Q: What does r²SCAN give for TaN (#187) (WC-type structure, under a constant hydrostatic pressure of 4 GPa, in tension along [0001], other stresses relaxed, stress and strain counted from the hydrostatic state) (remark: past the first instability in r2SCAN)?
A: The shortest Ta–N bond length at peak stress among bonds present in the unstrained crystal is 2.52 angstrom and the longest Ta-N distance at maximum stress among pairs that are neighbours in the undeformed lattice is 2.52 angstrom.

Q: What does ωB97X-D3(BJ) give for gaseous Ta(NH2)5 (name: pentaamidotantalum)?
A: The shortest centre–ligand Ta–N bond distance is 1.995 angstrom, the longest Ta–N distance from the central atom to a ligand is 2.032 angstrom, the narrowest N–Ta–N angle is 85 degrees and the maximum N-Ta-N angle is 174 degrees.

Q: What does ωB97X-D3(BJ) give for gaseous Ta(NtBu)(NEt2)⁻ (doublet, anion of: (tert-butylimido)(diethylamido)tantalum)?
A: The shortest centre–ligand Ta–N bond distance is 1.800 angstrom, the longest Ta–N distance from the central atom to a ligand is 2.060 angstrom and the N–Ta–N valence angle is 134 degrees.

Q: What does ωB97X-D3(BJ) give for gaseous Ta(NtBu)(NEtMe)2⁻ (singlet, anion of: (tert-butylimido)bis(ethylmethylamido)tantalum)?
A: The shortest centre–ligand Ta–N bond distance is 1.794 angstrom, the longest Ta–N distance from the central atom to a ligand is 2.038 angstrom, the narrowest N–Ta–N angle is 114 degrees and the maximum N-Ta-N angle is 128 degrees.